{"formula": "monoclinic strontium silver telluride (SrAg2Te2)", "sg": "C2/c, no. 15", "xc": "HSE06", "formation energy per atom [eV per atom]": -0.83}
{"formula": "monoclinic B4NP2As", "sg": "Pm, no. 6", "xc": "GAM", "formation energy per atom [eV per atom]": 0.04}